rev-vdW-DF2//r2SCAN+rVV10 run on clean TiN(100), reaction CoCp(CO)2 → Co(C5H5)(CO)* + CO* (dissociative adsorption), 1.16 nm² surface cell (remark: not checked against measurements) finished: reaction energy (from the separated reactants to the product) = -0.69 eV
PBEsol on r2SCAN geometries run on La_Ta in a-Ta75Si25, arithmetic mean over sites (remark: not checked against measurements; a learned potential made the glass) finished: substitution energy (against bulk La and bulk Ta) = 2.72 eV
HSE06 ΔSCF on r2SCAN geometries run on a-In–Ga–Zn–O with cation ratio In:Ga:Zn = 2:3:1, In atom (neighbours O at 2.12, 2.15, 2.15 and 2.30 Å; H at 1.82 Å; nearest metal Zn at 3.04 Å; 1.82 Å from the defect) at interstitial H (charge -1; as H on metal; nearest metals In at 1.8 Å, Ga at 1.9 Å, In at 2.5 Å, Zn at 2.6 Å and In at 3.2 Å) (remark: not checked against measurements; a learned potential made the glass; usually not the lowest form at this charge; without the cell's charged background, about 0.2 eV higher per unit of positive charge) finished: core-level In 3d binding-energy shift (relative to its element's mean in the defect-free film) = 0.62 eV
r2SCAN+rVV10//rev-vdW-DF2 run on the reaction cyclo[CH2CHCHCHCHCH]* → C6H6* + H* on Mo/Si-terminated tetragonal MoSi2(110) (remark: the same calculation in rev-vdW-DF2 missed its lab check) finished: activation barrier from the adsorbed reactant = 1.01 eV